At the r2SCAN+rVV10 level, K2S3SbSe2V (#11) shows a mass density of 3.22 g/cm³, a decomposition energy ΔEd (compound minus competing phases) of 45 meV per atom and an E_coh of 3.67 eV/atom.